Q: What does HSE06 on r2SCAN geometries give for an O atom (bonded to 4 In; 2.67 Å from the defect) at interstitial H (charge -1; as H on metal; nearest metals In at 1.9 Å, In at 1.9 Å, In at 2.7 Å, In at 2.7 Å and In at 3.4 Å) in In₂O₃ in the amorphous phase (remark: such values missed their lab check; a learned potential made the glass; usually not the lowest form at this charge; includes a lasting rearrangement of the glass)?
A: The nuclear quadrupole coupling constant C_Q of ¹⁷O is 3.86 MHz.

Q: What does optB88-vdW//rev-vdW-DF2 give for N(CH₃)₂-covered Si-terminated PtSi(011) (cell axes b < a < c) (slab area 1.58 × 10⁻¹⁴ cm² per cell) (remark: not checked against measurements; the surface itself rearranges; a forced packing, past saturation)?
A: The mean formation energy per adsorbate at 6.3 per nm², referenced to CH₄(g), NH₃(g) and H₂(g) is 1.19 eV and the mean formation energy per adsorbate at 7.6 per nm², referenced to CH₄(g), NH₃(g) and H₂(g) is 1.96 eV.

Task: estimate the ωB97M-V//ωB97X-D3(BJ) result for the gas-phase reaction e + IrCl₃Br → IrCl₃ + Br⁺ + 2e (remark: not checked against measurements; includes a large, rough spin-orbit shift; a ground state's spin is unsure).
Answer: 0 K thermochemical threshold energy 13.23 eV

Task: estimate the r²SCAN result for vacancy-assisted diffusion of substitutional tantalum on molybdenum sites in body-centered cubic molybdenum (path: the lowest for long-range travel) (remark: a rival form or path lies close; the same calculation in PBEsol missed its lab check).
Answer: migration volume (positive if pressure raises the barrier) 0.2 Å3, rate of change of the diffusion barrier with equibiaxial tensile strain in the (110) plane, lowest value over orientations -52 meV/%, dE_m/dε for in-plane biaxial strain, (110) plane (ε > 0 in tension, max. over orientations) 45 meV/%, smallest signed change in migration barrier per unit tensile strain over all orientations, uniaxial stress along [100] -3 meV/% and maximum strain derivative of the migration barrier over orientations, uniaxial stress along [100] (tensile strain positive) 0 meV/%

Q: What does scalar-relativistic r2SCAN give for an isolated neutral B–In atom pair (lowest electronic state found, positive when In carries the partial positive charge)?
A: The dipole at 0.4 Å internuclear separation is 0.45 D, the dipole at 0.45 Å internuclear separation is -1.32 D, the dipole at 0.5 Å internuclear separation is -1.22 D, the dipole at 0.6 Å internuclear separation is -1.63 D, the dipole at 0.7 Å internuclear separation is -1.11 D and the dipole at 0.8 Å internuclear separation is -0.69 D.

Task: estimate the HSE06 ΔSCF on r2SCAN+rVV10 geometries result for a surface O atom (bonded to 2 Zn, and to Si of the adsorbate; 0.1 Å above the adsorbate-free surface's top heavy atom) beside reacted SiH2I2 (split into H2ISi (on O) and I (on Zn)) on bare non-crystalline InGaZnO₄ (surface concentration Γ = 0.86 nm⁻²) (remark: its lab check passed, but had no case like this; one small patch, and a learned potential made the glass; other products may be lower).
Answer: O 1s binding energy (referenced to the vacuum level of the adsorbate-free surface, calibrated to one measured line) 537.15 eV and O 1s core-level shift with respect to the substrate line 1.10 eV

Task: estimate the scalar-relativistic LDA result for an isolated neutral Fe–Ta atom pair (head-on impact, CM-frame energies, lowest electronic state obtained) (remark: not checked against measurements).
Answer: classical turning point at 300 eV 0.834 Å, classical turning point at 1000 eV 0.634 Å and classical turning point at 3000 eV 0.460 Å

Q: What does HSE give for Bi on C's site in 4H-SiC [P63mc] (4H polytype, hexagonal (h) C site, charge +1) (remark: from a small supercell, whose images affect the defect strongly)?
A: The on-site IFC of Bi (softest axis) is 27.8 eV/Å², the intermediate principal value of the onsite force-constant tensor Φii of the bismuth atom is 28.2 eV/Å² and the on-site force constant of Bi along the stiffest direction is 28.2 eV/Å².

Q: What does CCSD(T)//ωB97X-D3(BJ) give for the formation of Hf(SiH₂F)F₃ from HfF₄ and SiH₂ via gas-phase insertion (remark: the same calculation in ωB97M-V missed its lab check on activation energies; its basis overbinds saddles with such heavy atoms, so the barrier is probably too low)?
A: The ΔHTS (298 K, singlet, step 2 of 2, vs. separated reactants) is -100.6 kJ/mol.

Q: What does HSE06 on r2SCAN+rVV10 geometries give for Hf₀.₅Zr₀.₅O₂ (T phase, P42/nmc symmetry) (polar-phase (011) in-plane lattice, ε∥ = 0%, this phase in its lowest-energy epitaxial orientation, single quasirandom Hf₁₆Zr₁₆O₆₄ supercell) (remark: not checked against measurements)?
A: The computed Eg is 5.98 eV.

Q: What does r2SCAN-D4//ωB97X-D3(BJ) give for the gas-phase reaction HfCp2Cl2 + HOSiH2OSiH2OH → Hf(OSiH2OSiH2OH)Cp2Cl + HCl (path: proton relay through the neighboring OH; second reactant: a molecular model of a pair of neighbouring silanols; surface modeled: silica) (remark: not checked against measurements; the direct proton transfer may be lower)?
A: The Δ‡H at 298 K (singlet PES, referenced to separated reactants) is 2.4 kJ/mol.

Task: estimate the DD-PBE0 on HSE06 geometries result for a vacancy of Hf in monoclinic HfO2 [P21/c] (charge +1, spin 1/2, about C1 symmetry, nucleus: Hf with 7 O at 2.03 to 2.19 Å, 2.18 Å from the atom with the most spin) (remark: a lower, rearranged state exists; the state is in doubt; the isotropic part lacks core polarization).
Answer: A_iso(¹⁷⁷Hf) -22.0 MHz and b(¹⁷⁷Hf) in A∥ = a + 2b -0.69 MHz

Task: estimate the transition-state theory on rev-vdW-DF2//r2SCAN+rVV10 (no better than guessing on published processes) result for the initial uptake of MoCl5 after the inhibitor pyridine (100 Pa; a layer with a one-molecule gap in each cell wherever it stays) on bare Mo(110) versus amorphous Si3N4 with 4.3 NH2 and 4.3 NH per nm² (precursor at 10 Pa) (remark: this method missed its lab check on sticking probabilities; first steps on ideal surfaces, not a film's selectivity; one patch of a glass that a learned potential made; the slab has a lower form; this approach missed its lab check on selectivity; uptake on Mo(110) may be too high; uptake on Si3N4 may be too high).
Answer: log10 uptake rate on Mo(110) minus log10 uptake rate on Si₃N₄ at 250 °C 0.0 and log10 uptake rate on Mo(110) minus log10 uptake rate on Si₃N₄ at 400 °C 0.4

Task: estimate the r2SCAN+rVV10 result for P42/nmc-phase ZrO₂ whose cation sites are 6.25% Ca and whose O sites are 3.12% vacant, the vacancies compensating the dopant (polar-phase (111) in-plane lattice, ε∥ = -2%, this phase in its lowest-energy epitaxial orientation, single quasirandom Zr₃₀Ca₂O₆₂ supercell) (remark: not checked against measurements; the tetragonal cell is distorted, and is tetragonal only on average).
Answer: pseudocubic lattice parameter, shortest axis 5.103 Å, intermediate pseudo-cubic cell parameter 5.117 Å and longest pseudocubic lattice constant 5.140 Å

Q: What does HSE give for In substituting for Mo in free-standing monolayer 2H-MoS₂ (remark: the spin is unsure; such sites, shapes and spins missed their lab check)?
A: The M_tot (spin only, q = 0) is 3 Bohr magnetons.

Task: estimate the r2SCAN+rVV10 result for the tetragonal (P42/nmc) phase of HfO₂ with cation-site La on 12.5% of cation sites and anion-site F on 6.25% of anion sites (zero stress, one Hf₂₈La₄O₆₀F₄ special quasirandom structure (SQS)) (remark: the tetragonal cell is distorted, and is tetragonal only on average).
Answer: F effective coordination number 2.8 and mean bond length around F 2.250 Å